We ran r2SCAN meta-GGA on orthorhombic AuAl(010) surface in Pnma (7.0 Å film) (remark: doubtful) and found that its electronic DOS in a window of about ±0.2 eV centered on the Fermi energy is 0.299 states/eV per atom. When Ba2RhPdGa in P4/nmm is calculated with r2SCAN+SOC (remark: doubtful), the electronic DOS in a window of about ±0.2 eV centered on the Fermi energy is 0.386 states/eV per atom.